Calculations on La-substituted AlN in the layered hexagonal phase, kept flat, with La at 8.33% cation-site occupancy (clamped to the wurtzite phase's (0001) plane at +2% biaxial strain, one quasi-random Al44La4N48 cell) with HSE06 on r2SCAN+rVV10 geometries (remark: not checked against measurements) yield an energy relative to the wurtzite film of 318.0 meV per formula unit.
Calculations on half-Heusler MgCuBi (r2SCAN structure) with r2SCAN + Boltzmann transport with a constant mean free path (remark: not checked against measurements) yield a transverse orbital magnetoresistance Δρ/ρ (averaged over three axes, with field times mean free path at 100 T nm) of 1.9 %, a transverse orbital magnetoresistance Δρ/ρ (averaged over three axes, with field times mean free path at 1000 T nm) of 68 %, a longitudinal orbital magnetoresistance Δρ/ρ (averaged over three axes, with field times mean free path at 100 T nm) of 1.5 % and a longitudinal orbital magnetoresistance Δρ/ρ (averaged over three axes, with field times mean free path at 1000 T nm) of 23 %.
Calculations on the reaction Rh(MeCp)(chd)* → Rh(MeCp)* + chd* on Rh(111) (chd: 1,3-cyclohexadiene) with r2SCAN+rVV10//rev-vdW-DF2 (remark: this method puts whole depositions too far uphill; the slab's lower magnetic state isn't used) yield a reaction energy (each species adsorbed separately) of -2.34 eV.
With r2SCAN + SOC + Boltzmann transport with a constant mean free path, we obtain for Au3 Ge1 Sr1 (P4/nmm) (r2SCAN structure) (remark: not checked against measurements) a transverse orbital magnetoresistance Δρ/ρ (averaged over three axes, with field times mean free path at 100 T nm) of 2.6 %, a transverse orbital magnetoresistance Δρ/ρ (averaged over three axes, with field times mean free path at 1000 T nm) of 75 %, a longitudinal orbital magnetoresistance Δρ/ρ (averaged over three axes, with field times mean free path at 100 T nm) of 0.94 % and a longitudinal orbital magnetoresistance Δρ/ρ (averaged over three axes, with field times mean free path at 1000 T nm) of 20 %.
With BEEF-vdW on rev-vdW-DF2 geometries, we obtain for an ordered monolayer of the thiol C4H10S (R-SH → RS* + H*, R = butyl, H* on a surface anion) on bare (-111)-oriented monoclinic HfO2 surface (remark: this kind of calculation missed its lab check; at one density or more, protons moved, so the layer isn't quite the equation's product) a packing density with the lowest energy per molecule (out of 2.29 and 4.58) of 2.29 molecules/nm².
With r2SCAN+rVV10, we obtain for polar orthorhombic (space group No. 29) Hf0.5Zr0.5O2 co-substituted with Y (6.25% of cation sites) and Ga (6.25% of cation sites) plus compensating O-site vacancies (3.12% of O sites) (stress-free, one quasi-random Hf14Zr14Y2Ga2O62 cell, uniform polarization reversal with oxygen crossing the cation planes, through Pbcm) a volume per cation site (at the transition state) of 33.04 Å³ and a calculated band gap (at the transition state) of 4.04 eV.
With r2SCAN on r2SCAN+rVV10 geometries, we obtain for a Cl atom (bonded to 3 Mo of the surface) of the adsorbed product of the step TaCl5 → TaCl4* + Cl* on clean Mo(110) surface (coverage 0.89 per nm²) (remark: the product may have lower forms) a Bader charge of Cl (ground state) of -0.64 e, a Bader charge of Cl (with the core hole, counting its charge) of -0.11 e and an adsorbate's gain of Bader electrons with the core hole (which overstates the charge transfer) of 0.55.
With harmonic transition-state theory on optB88-vdW//rev-vdW-DF2, we obtain for cyclo[C(CH2CH3)(SiH2)CHCHCHCH]* decomposition to (EtCp)* and SiH2* over Ni-terminated δ-Ni2Si(100) (indexed with b < a < c) (remark: the same calculation in rev-vdW-DF2 missed its lab check on barriers) a log10 of the forward rate constant in s⁻¹ (200 °C) of 3.1, a log10 of the forward rate constant in s⁻¹ (300 °C) of 5.0, a log10 of the forward rate constant in s⁻¹ (400 °C) of 6.3 and a log10 of the backward rate constant in s⁻¹ (300 °C, per site at unit coverages) of 2.4.
Calculations on TaNCl3 adsorbed on the N-terminated (10-11) surface of ε-TaN with rev-vdW-DF2 yield a net Bader charge on the adsorbate of -1.00 e, a work function change on adsorption (one adsorbate per 1.12 nm²) of 0.55 eV and a highest harmonic wavenumber of the adsorbate of 828 cm-1.
Calculations on the gas-phase reaction Cu(mmp) → Cu + mmp (mmp: 1-methoxy-2-methyl-2-propoxo) with a collision-limit estimate on r2SCAN-D4//PBE0-D3(BJ) (remark: not checked against measurements) yield a log10 of an upper bound on the high-pressure rate constant in s⁻¹ (200 °C) of -12.5, a log10 of an upper bound on the high-pressure rate constant in s⁻¹ (300 °C) of -7.4 and a log10 of an upper bound on the high-pressure rate constant in s⁻¹ (400 °C) of -3.8.
Calculations on the CsCl-type RuAl(110)/14.3 O atoms per nm²/CsCl-type RuAl(110) junction (listed from the bottom up, close-packed rows parallel) with r2SCAN + Landauer transport (remark: this method missed its lab check on sharp joins of pure metals; an idealized interface; it has moments that may be an artifact; a lower structure may exist) yield a specific resistance of 7.30 fΩ m², a mean electron reflection probability of 90.8 % and a Landauer conductance per area of 0.1244 ×10¹⁵ S/m².
With ωB97M-V/SMD//B3LYP-D4 with 12 explicit outer waters, we obtain for the aqueous half-reaction [CeO(H2O)6]²⁺ + 2 H2O + H⁺ + e⁻ ⇌ [Ce(OH)(H2O)8]²⁺ (remark: the method's mean absolute error on like measurements is 0.19 V) a standard reduction potential vs SHE of 1.60 V.
Calculations on the gas-phase dissociation Ta(OEt)3 → Ta(OEt)2 + OEt with B2GP-PLYP-D3(BJ)//ωB97X-D3(BJ) (remark: not checked against measurements; a ground state's spin is unsure; a structure keeps a stray imaginary mode) yield a bond dissociation energy at 0 K of 4.91 eV.
Calculations on the gas-phase reaction CH3CHCCCH2 → CH3CCCCH + H2 with r2SCAN+rVV10//PBE0-D3(BJ) (remark: not checked against measurements) yield a reaction enthalpy at 298 K of 147.9 kJ/mol.
With r2SCAN+rVV10, we obtain for perovskite SrTiO3 with 1 Ba for Sr in 4 formula units ((110) film at +2% biaxial strain, space group Pm, pseudocubic axes a ≤ b) (remark: not checked against measurements; for one orientation of the dopants; omits the quantum motion that keeps real SrTiO3 non-polar; includes local shifts around the defects) a mean polar displacement of Ti along a of 0.078 Å, a mean polar displacement of Ti along b of 0.078 Å and a mean polar displacement of Ti along c of 0.127 Å.
With r2SCAN, we obtain for a Ga atom (bonded to 5 O; to 4 O without the defect; 2.56 Å from the defect) at an O vacancy holding two H (charge +2; as one H on metal and a hydroxyl; the missing O was bonded to 1 In and 2 Ga; nearest metals Ga at 1.9 Å, Ga at 2.1 Å, In at 2.3 Å, Zn at 2.9 Å and Zn at 3.1 Å) in InGaZnO4 in the amorphous phase (remark: not checked against measurements; a learned potential made the glass; includes a lasting rearrangement of the glass; without the cell's charged background, about 0.2 eV higher per unit of positive charge; with the core hole its sign may differ) an initial-state Ga 1s binding-energy shift (relative to its element's mean in the defect-free film) of 0.13 eV and an initial-state Ga 1s binding-energy shift (relative to the same atom without the defect) of 0.05 eV.
Calculations on gaseous MoCl2(NCMe) (name: (acetonitrile)dichloromolybdenum) with r2SCAN-D4//ωB97X-D3(BJ) (remark: not checked against measurements; a ground state's spin is unsure) yield an adiabatic electron affinity of 1.61 eV and an anion vertical detachment energy of 2.26 eV.
With B3LYP-D4/C-PCM, we obtain for the aqueous-phase hydrolysis of the Si-N linkage by water in the Si(CH2SiH3)(OH)2-NHSiH3 cluster representing SiCN (3 further explicit waters, in pure water, direct path with no adduct) (remark: this method missed its lab check; ωB97M-V's Si-N barriers are far below those from measured etch rates) a Gibbs energy rise at 25 °C (between the two points that set ωB97M-V's barrier) of 96.6 kJ/mol.
With ωB97M-V//ωB97X-D3(BJ), we obtain for the gas-phase dissociation HfCp2F2⁻ → HfCpF2⁻ + Cp (remark: not checked against measurements; more diffuse functions might bind the anion more; the ion is at best metastable; a dipole-bound anion wouldn't show in this basis) a dissociation energy at 0 K of 3.32 eV.
With ωB97X-D3(BJ), we obtain for H + ZnCl2 → HCl + ZnCl (abstraction, gas phase) a Zn-Cl distance (reacting bond in the first reactant) of 2.08 Å, a Zn-Cl Mayer bond order (reacting bond in the first reactant) of 1.10 and a Hirshfeld charge on the Zn in the first reactant of 0.56 e.
Calculations on MoP (P-6m2) (averaged over orientations, single crystal with fully diffuse surfaces) with PBEsol + a Boltzmann size-effect model (remark: not checked against measurements; its bulk resistivity comes from a calculation that missed its lab check) yield a thin-film resistivity at 295 K (5 nm thick) of 20.8 μΩ cm, a thin-film resistivity at 295 K (10 nm thick) of 15.6 μΩ cm, a thin-film resistivity at 295 K (20 nm thick) of 12.8 μΩ cm and a thin-film resistivity at 295 K (50 nm thick) of 11.2 μΩ cm.
With LDA on r2SCAN+rVV10 geometries, we obtain for a polar o-phase (Pca21) ZrO2 (111) film with 8 layers of metal ions and vacuum on both sides (polar axis c, with 4 H2O taken up on each face and 1 × (H⁺ taken off on the positive face and H⁺ added on the negative face) per 46 Å² cell) (remark: not checked against measurements) a surface energy (mean of both faces, relative to the crystal and free H2O at 0 K) of -0.73 J/m2, an energy relative to the bulk monoclinic (P21/c) phase and free H2O at 0 K of -90.8 meV per cation, an energy of the crystal that it was cut from relative to the bulk monoclinic (P21/c) phase of 40.1 meV per cation and an energy change from the bare film (per cell, taking up H2O, negative if favorable) of -13.484 eV.
With LAK on r2SCAN geometries, we obtain for an O atom (bonded to 4 In; 3.82 Å from the defect) at an O vacancy holding two H (charge +2; as one H on metal and a hydroxyl; the missing O was bonded to 1 In and 2 Ga; nearest metals Ga at 1.7 Å, Ga at 2.2 Å, In at 2.4 Å, In at 3.2 Å and Ga at 3.4 Å) in amorphous In-Ga mixed oxide with a molar In-to-Ga ratio of 3:1 (remark: such values missed their lab check; a learned potential made the glass; includes a lasting rearrangement of the glass) a quadrupole coupling C_Q of ¹⁷O of 1.06 MHz.
Calculations on the O-atom transfer RhCl(CO)(g) + N2O(g) → RhOCl(CO)(g) + N2(g) with transition-state theory with Eckart tunneling on PW6B95-D3(BJ)//ωB97X-D3(BJ) (remark: the same calculation in ωB97M-V missed its lab check on rates) yield a log10 of the rate constant in cm³ molecule⁻¹ s⁻¹ (100 °C, high-pressure limit) of -25.1, a log10 of the rate constant in cm³ molecule⁻¹ s⁻¹ (200 °C, high-pressure limit) of -22.4, a log10 of the rate constant in cm³ molecule⁻¹ s⁻¹ (300 °C, high-pressure limit) of -20.6 and a log10 of the rate constant in cm³ molecule⁻¹ s⁻¹ (400 °C, high-pressure limit) of -19.4.